First-principles data

optB88-vdW//r2SCAN+rVV10 predicts that the reaction Ru(tmm)(CO)3 → RuC7H6O3* (in which its C bonds to the surface's O; Ru(tmm)(CO)3 = tricarbonyl(trimethylenemethane)ruthenium) on bare noncrystalline HfO2 (1.19 nm² cell) (remark: r2SCAN+rVV10 missed its lab check on barriers; one patch of a glass that a learned potential made) has a transition-state energy (relative to the separated reactants) of -0.81 eV.